crystal	space group	system	experiment	theory	result
Cd2YAsO6	R3, no. 146	-	-	LDA	average volume per atom 11.8 A^3/atom
MnAu2	Immm, no. 71	lattice fixed to that of MnPt2	unstrained MnAu2 (tetragonal, I4/mmm): saturation moment per atom 1.16 μB (in a saturating field, field-induced ferromagnetic state, extrapolated to infinite field and 0 K, magnetization)	PBEsol	total magnetic moment per atom 1.25 μB per atom